Calculated properties

- Li20Si3P3S23Cl (Pm): r2SCAN meta-GGA mean Bader charge (Li) 0.90 e, mean Bader charge (Si) 2.70 e, mean Bader charge (P) 1.55 e, mean Bader charge (S) -1.30 e, mean Bader charge (Cl) -0.86 e
- Ti2Mo3Si3 (titanium molybdenum silicide) (Ibam): r2SCAN meta-GGA mean Bader charge (Ti) 1.28 e, mean Bader charge (Mo) 0.14 e, mean Bader charge (Si) -1.00 e
- Zr5NiRu4 (P4/mmm): r2SCAN meta-GGA mean Bader charge (Zr) 1.51 e, mean Bader charge (Ni) -1.29 e, mean Bader charge (Ru) -1.57 e
- TeSe2 (P21/c): r²SCAN+rVV10 mean Bader charge (Te) 0.38 e, mean Bader charge (Se) -0.19 e